Calculations on a shorted capacitor of polar (Pca21) Hf0.5Zr0.5O2 (001) between W(110) electrodes (8 cation planes thick, ordered alloy, at +2% biaxial strain, bcc W strained to fit the film, abrupt single-domain model, polarization counted from cubic fluorite) with PBEsol with a finer k-mesh on r²SCAN+rVV10 geometries (remark: the same calculation in r2SCAN+rVV10 missed its lab check; includes any change in the interface's bonding) yield an electron barrier change ΔΦn upon polarization switching (away from the electrode minus toward it) of -0.32 eV.
Calculations on an MFM capacitor at V = 0 (film: Pca21 Hf0.5Zr0.5O2 (001), both electrodes: Mo (110)) (8 cation planes thick, ordered alloy, bcc Mo strained to fit the film, abrupt single-domain model, polarization counted from cubic fluorite, with 1/2 H added for each outermost cation at its top interface, at the top electrode) with TASK on r²SCAN+rVV10 geometries (remark: the same calculation in r2SCAN+rVV10 missed its lab check; includes any change in the interface's bonding) yield an electron barrier change ΔΦn upon polarization switching (away from the electrode minus toward it) of -0.29 eV.
Calculations on an MFM capacitor at V = 0 (film: Pca21 Hf0.5Zr0.5O2 (111), both electrodes: Ru (0001)) (6 cation planes thick, ordered alloy, hcp Ru strained to fit the film, abrupt single-domain model, polarization counted from cubic fluorite, with 1/4 O added for each outermost cation at its top interface, at the bottom electrode) with LDA on r²SCAN+rVV10 geometries (remark: the same calculation in r2SCAN+rVV10 missed its lab check; includes any change in the interface's bonding) yield an electron barrier change ΔΦn upon polarization switching (away from the electrode minus toward it) of -0.20 eV.
Calculations on a polar Pca2_1 Hf0.5Zr0.5O2(001) slab between the Ti faces of two TiN(111) electrodes shorted together (8 cation planes thick, ordered alloy, at +2% biaxial strain, rock-salt TiN strained to fit the film, abrupt single-domain model, polarization counted from cubic fluorite) with TASK on r²SCAN+rVV10 geometries (remark: the same calculation in r2SCAN+rVV10 missed its lab check; a band edge is near the Fermi level in r2SCAN+rVV10, so carriers may spill into the film; includes any change in the interface's bonding) yield an electron barrier change ΔΦn upon polarization switching (away from the electrode minus toward it) of 0.77 eV.